Calculated properties

With DFT (PBEsol), we obtain for V4N5 (P63/mmc, #194) a compression modulus of 342 GPa.

With DFT (r2SCAN), we obtain for Ta3Ge2 (P4/mbm, #127) a compression modulus of 204 GPa.

Calculations on BeZnSi2N4 (I-4, #82) with DFT (r2SCAN) yield a compression modulus of 225 GPa.

Calculations on La6Cu7ScO14 (R-3) with DFT (r2SCAN) yield a compression modulus of 112 GPa.

With r2SCAN+rVV10, we obtain for Pr3Ba2As4Br (R-3m, #166) a compression modulus of 52 GPa.

Calculations on In6Sn5 (I4/mmm) with DFT (r2SCAN) yield a compression modulus of 47 GPa.

With DFT (PBEsol), we obtain for Y4Ba3O9 (R3, #146) a compression modulus of 112 GPa.

With DFT (r2SCAN), we obtain for Nb3Al7Ga4MgO24 (Cm, #8) a compression modulus of 170 GPa.

Calculations on Zn2CdRb2GeTe6 (C2/c, #15) with DFT (r2SCAN) yield a compression modulus of 22 GPa.

Calculations on SnMg6Ca2P6 (R-3, #148) with DFT (r2SCAN) yield a compression modulus of 61 GPa.

Calculations on ScZr4C4O (I4/mmm) with DFT (r2SCAN) yield a compression modulus of 220 GPa.

Calculations on FeMnSi2 (P21, #4) with DFT (r2SCAN) yield a compression modulus of 192 GPa.

Calculations on FeRbN2 (Fd-3m, #227) with DFT (r2SCAN) yield a compression modulus of 125 GPa.

Calculations on Sr3Mg4Zn2N6 (C2/m) with DFT (r2SCAN) yield a compression modulus of 108 GPa.

Calculations on YBaRbSe3 (C2/m, #12) with DFT (r2SCAN) yield a compression modulus of 39 GPa.

With DFT (PBEsol), we obtain for pyrochlore lutetium titanate a compression modulus of 205 GPa.